Simulation summary

According to r2SCAN, AgCu2AsS4 [I-42m, no. 121] has a formation energy per atom of -0.26 eV/atom. According to r2SCAN, Mg3VO4 [P2/c, no. 13] (-3.6% biaxial strain in the (100) plane) (remark: without LO-TO splitting) has a highest-frequency Γ mode without LO–TO splitting of 634 1/cm. At the HSE06 level, Na2SiSeO6 [R3, no. 146] (+1.5% biaxial strain in the (11-20) plane) shows an atomic volume of 10.8 Å3/atom. According to HSE06, ScInZr2B4 [Cmmm, no. 65] has a computed band gap Eg of 0.00 eV. According to PET-OMAD-S (machine-learned potential), Hf3VC4 [Pm-3m, no. 221] has an atomic volume of 11.4 Å3/atom. At the PET-OMat-S (machine-learned potential) level, Hg3S2Se [C2/c, no. 15] shows an atomic volume of 30.3 Å3/atom. At the LDA level, Na2TaBiO6 [R3, no. 146] (at 4 GPa) shows a computed band gap Eg of 1.62 eV. At the r2SCAN level, TaFeNiAl [F-43m, no. 216] shows a formation energy per atom of -0.37 eV/atom.